bare amorphous InGaZnO4, surface Zn atom (bonded to 3 O, and to Cl of the adsorbate; 1.7 Å below the adsorbate-free surface's top heavy atom) beside intact adsorbed SiMe3Cl, coverage 0.86 per nm² by HSE06 ΔSCF on r²SCAN+rVV10 geometries (remark: its lab check passed, but had no case like this; one small patch, and a learned potential made the glass; its calibration, in a metal, may not carry over; at best metastable, as a reacted form is lower) → Zn 2p3/2 XPS binding energy referred to the vacuum level of the surface before adsorption and calibrated to a single measured peak 1027.80 eV
hydroxylated (0001) surface of wurtzite ZnO with 5.6 bridging OH groups per nm², Zn atom (in HOZn; bonded to O, and to 2 O of the surface) of the adsorbed product of the step O-ZnEt* + H2O → O-Zn(OH)* + C2H6 (earlier: ZnEt2 binds at O-H and loses Et as C2H6), coverage 0.92 per nm² by HSE06 ΔSCF on r²SCAN+rVV10 geometries (remark: its lab check passed, but had no case like this; the slab has an unscreened polarization field; the slab's own field lowers the top's lines by roughly 0.2 eV against the substrate's; its calibration, in a metal, may not carry over; the product may have lower forms) → Zn 2p3/2 XPS binding energy referred to the vacuum level of the surface before adsorption and calibrated to a single measured peak 1025.18 eV